Calculated properties

MS1 gives In3GaSb4 in I-42m (-1% uniaxial strain along [110]) a computed energy band gap of 0.00 eV.
HSE06 gives Zn6Te5O in I222 a computed energy band gap of 0.38 eV.
HSE06 predicts that Na₂ZnSnCl₆ in R3 has a computed energy band gap of 3.67 eV.
GW (G₀W₀@PBEsol) predicts that PbSrTi2O6 in I-42m (at 4 GPa) has a computed energy band gap of 3.58 eV. In experiments on Pb0.5Sr0.5TiO3 (alloy), the optical gap is 3.55 eV (film).